HSE06 on r2SCAN geometries predicts that an In atom (bonded to 6 O; 3.14 Å from the defect) at interstitial H (charge +1; as a hydroxyl; nearest metals Zn at 2.4 Å, Ga at 2.6 Å, Ga at 2.6 Å, In at 3.1 Å and Zn at 3.2 Å) in InGaZnO4 in a low-density amorphous state at 5.53 g/cm³ (remark: such values missed their lab check, which had only other elements; a learned potential made the glass) has a ¹¹⁵In NMR quadrupolar coupling parameter C_Q of 121 MHz.